- gas-phase ion-pair formation e⁻ + SnMe2Br → SnMeBr⁺ + CH3⁻ + e⁻: CCSD(T)//ωB97X-D3(BJ) (remark: not checked against measurements) thermochemical threshold E$_{th}$(0 K) 9.78 eV